| compound | symmetry | system | theory | remark | net moment [μB per atom] |
|---|---|---|---|---|---|
| LaCoGe | P4/nmm | AFM, alternating (110) planes | vdW-DF-cx | - | 0.0 |
| CaCu3O4 | Cmmm | - | WC | - | 0.0 |
| RuGe | P6/mmm | lattice fixed to that of FeGe | DFT-PBEsol | - | 0.0 |
| Fe2Au5Si | Pbam | - | optB86b-vdW | not the ground state | 0.7 |